First-principles data

Crystal & Symmetry & Method & Result & experiment \\
\hline
SiO2(0.4 nm)/HfO2(1.2 nm)/TaC heterostructure whose capping and oxygen planes respectively contain 1 Ti and 3 C atoms & - & LDA & threshold voltage V_th 0.550 V; channel sheet carrier density 3.43 10¹²/cm²; effective work function (EWF) 4.73 eV; work of separation W_sep 8.31 J/m^2 & - \\
SnP (tin monophosphide) & I4mm & r2SCAN+rVV10 & density 5.63 g/cm^3; cohesive energy per atom 3.55 eV per atom; electronic density of states at the Fermi level N(E_F) 0.24 per eV per atom & density = 5.68 g/cm³ (GeP type, tetragonal, high-pressure phase quenched to ambient, powder X-ray diffraction) \\